Computed values

amorphous SiO₂ with a methylated surface, used as a model of SiOCH, having 2.8 Si-CH₃ and 1.4 OH per square nanometer, reaction Ru(dmbd)(CO)3 → Ru(dmbd)(CO)2* + CO (Ru(dmbd)(CO)3 = tricarbonyl(2,3-dimethylbutadiene)ruthenium), 1.45 nm² slab cell, gas phase at 10 Pa
functional: transition-state theory on HSE06-D3(BJ)//r2SCAN+rVV10
remark: r2SCAN+rVV10 missed its lab check on sticking probabilities; one patch of a glass that a learned potential made; the slab may have a lower form
log10 of the net rate per site in s⁻¹, ignoring competing reactions (150 °C): -13.6
log10 of the net rate per site in s⁻¹, ignoring competing reactions (250 °C): -11.3
log10 of the net rate per site in s⁻¹, ignoring competing reactions (350 °C): -9.7
log10 of the net rate per site in s⁻¹, ignoring competing reactions (450 °C): -8.6

tetragonal (P42/nmc) HfO2 with Al on 6.25% of the cation sites and Ta on 6.25% of the cation sites, clamped to the polar phase's (001) plane at 0% biaxial strain, in its own lowest orientation, one quasi-random Hf28Al2Ta2O64 cell
functional: PBEsol
remark: not checked against measurements; the tetragonal cell is distorted, and is tetragonal only on average
calculated band gap (counting any defect levels): 3.81 eV

gallium phosphide (space group F4̄3m, no. 216), As_P at the (111) intrinsic stacking fault, in the q = 0 charge state
functional: r2SCAN (VASP)
Bader charge of As (on the site nearest the fault plane): -0.7 e
shortest As-Ga distance (on the site nearest the fault plane): 2.430 Å
displacement of As off its site (on the site nearest the fault plane): 0.00 Å
Bader charge of As (far from the fault): -0.7 e
shortest As-Ga distance (far from the fault): 2.427 Å
displacement of As off its site (far from the fault): 0.00 Å

monoclinic hafnia, S_O, 3-fold Hf-coordinated O site, mean distance 2.08 Å, total magnetic moment 0 μB for q = +8 and 1 μB for q = +7
functional: HSE06
remark: it has rearranged away from the named sites; the same atoms are lower as another defect; one charge is never the lowest (negative U); an unsure charge correction
transition level above valence band (+8/+7): 1.34 eV
transition level below conduction band (+8/+7): 4.38 eV